Computed values

compound & space group & system & functional & remark & result \\
\hline
ordered In0.5Ga0.5Se & P3m1 & - & rev-vdW-DF2 & - & calculated band gap 0.49 eV \\
BaIn2Te4 & I422 & - & r2SCAN+rVV10 & - & bulk modulus 25 GPa \\
cubic strontium ferrate(IV) & - & (100) surface plane & DFT (r2SCAN) & - & surface energy 1.19 J/m2 \\
ScNi3Si2 & C2/m & - & DFT (r2SCAN) & the magnetic order is undecided & largest atomic moment 0.17 μB; magnetisation 0.03 T; size of the spin polarisation at Fermi level 5 %; lead of parallel spins over the best other order 3 meV per magnetic atom \\